Computed values

We ran hybrid DFT (HSE06) on Pt6Ag2Zn (space group Fmmm) and found that its D(E) averaged from about 0.4 eV below to about 0.4 eV above EF is 0.578 states/eV per atom.
When LaVO4 (space group P4/nbm) is calculated with r2SCAN+rVV10, the computed Eg (direct) is 2.961 eV.
When a phosphorus atom occupying a nitrogen lattice site (next to 2 In and 4 Sc) in In3Sc2YN6 (space group Pmmm, orthorhombic) (1 in 12) is calculated with hybrid DFT (HSE06), the computed width of the largest electronic gap close to EF is 0.499 eV and the computed E_LUMO − E_HOMO is 0.499 eV.
We ran SG4 on Re4YSi2(001) (space group P42/mnm, tetragonal) (10.3 Å film) and found that its work function is 4.51 eV.
We ran DFT-PBEsol on CuZr2Ge4(001) (space group Cmcm, orthorhombic) (7.5 Å film) and found that its surface energy per unit area is 1.67 J m⁻².
When a gallium atom occupying a boron lattice site (next to 1 As and 3 P) in Al3B3P4As2 (space group Cm, monoclinic) (1 in 6) is calculated with DFT-PBEsol, the substitution energy E_sub is -1.18 eV.
We ran MACE-MPA-0 (machine-learned potential) on a neutral Ge-on-C antisite in Y3GeC (space group Cmcm) (30-atom cell, from the pure elements) and found that its formation enthalpy is 0.19 eV.
When a manganese atom occupying an antimony lattice site (6-fold site) in Sb4Te3 (space group R-3m, rhombohedral) (1 in 28) is calculated with DFT (r2SCAN) (remark: doubtful: the moment doesn't fit the electron count, so bands are partly filled on this k-mesh), the total spin magnetic moment of the cell is 4.5 Bohr magnetons and the largest on-site spin moment is 4.508 Bohr magnetons.
When neutral platinum on the silver site in AgPt2S3 (space group P-3m1, trigonal) (36-atom cell) is calculated with rev-vdW-DF2 (remark: doubtful: the moment doesn't fit the electron count, so bands are partly filled on this k-mesh), the total spin magnetic moment of the cell is 0.751 Bohr magnetons and the largest on-site spin moment is 0.198 Bohr magnetons.
We ran hybrid DFT (HSE06) on a hafnium atom occupying a zirconium lattice site (8-fold site) in AlCuNiZr (space group P-6m2, hexagonal) (1 in 8) and found that its D(E) averaged from about 0.4 eV below to about 0.4 eV above EF is 0.436 states/eV per atom.
When a tantalum atom occupying a copper lattice site in CuBa2O3 (space group Immm, orthorhombic) (1 in 5) is calculated with vdW-DF3-opt2, the D(E) averaged from about 0.4 eV below to about 0.4 eV above EF is 0.164 states/eV per atom.
We ran hybrid DFT (HSE06) on neutral potassium on the barium site in Ba2KO6I (space group R-3, rhombohedral) (30-atom cell) and found that its computed width of the largest electronic gap close to EF is 4.384 eV, its computed E_LUMO − E_HOMO is 0.093 eV, its total spin magnetic moment of the cell is 1 Bohr magnetons and its largest on-site spin moment is 0.195 Bohr magnetons.
When a neutral missing selenium atom (site 1 of 3) in a sheet of Pt3Hf2S7Se3 (30-atom cell) is calculated with DFT (r2SCAN) (remark: doubtful), the CBM depth below vacuum is 4.82 eV.
We ran DFT (r2SCAN) on PtZn4Co4 (space group Cm) and found that its magnetic moment is 0.69 μ_B/atom.
When a sulfur atom occupying a selenium lattice site (site 1 of 4) in In2Zn3Se6 (space group R3, rhombohedral) (1 in 18) is calculated with BEEF-vdW, the substitution energy E_sub is -0.17 eV.
We ran HSEsol on a 2D sheet of ordered MgBr0.5I1.5 (space group Pm, monoclinic) (2 layers) and found that its CBM depth below vacuum is 2.48 eV.
We ran DFT (r2SCAN) on a mercury atom occupying an aluminum lattice site in Al2Ga2In3As7 (space group I-4m2, tetragonal) (1 in 4) and found that its unit cell dimension a is 4.143 Å, its c lattice constant is 41.58 Å, its average of the 4 shortest interatomic distances from the doping site is 2.624 Å and its atomic volume change ΔΩ/Ω0 is 1.431 %.
We ran DFT-PBEsol on Al6Ga2N4SbAs3 (space group Cm, monoclinic) and found that its D(E) averaged from about 0.4 eV below to about 0.4 eV above EF is 0.234 states/eV per atom.
We ran DFT (r2SCAN) on a ruthenium atom occupying a lithium lattice site in FeLa2LiO6 (space group R-3, rhombohedral) (1 in 4) (remark: not the ground state; doubtful) and found that its unit cell dimension a is 5.535 Å, its c lattice constant is 13.20 Å, its average of the 6 shortest interatomic distances from the doping site is 1.937 Å and its atomic volume change ΔΩ/Ω0 is 4.144 %.
When InGa3AsBi3 (space group Amm2) is calculated with HSE12s, the computed electronic band gap is 0.00 eV.
We ran DFT (r2SCAN) on a slab cut parallel to the (100) plane of AgTiZr (about 9 Å thick, with Li for the outermost Ag) and found that its magnetic moment is 0.31 μ_B/atom.
We ran rVV10 on a phosphorus atom occupying a tellurium lattice site (site 1 of 4) in ordered In0.875Ga0.125Te0.5Se0.5 (space group Pm, monoclinic) (1 in 8) and found that its substitution energy E_sub is 0.96 eV.
We ran BLYP on Ag2MgTeSe4(110) (space group Imma, orthorhombic) (8.3 Å film) and found that its work function is 4.40 eV.
When RhIrLa2P2O2 (space group P-4m2, tetragonal) is calculated with r2SCAN+rVV10, the D(E) averaged from about 0.4 eV below to about 0.4 eV above EF is 0.425 states/eV per atom.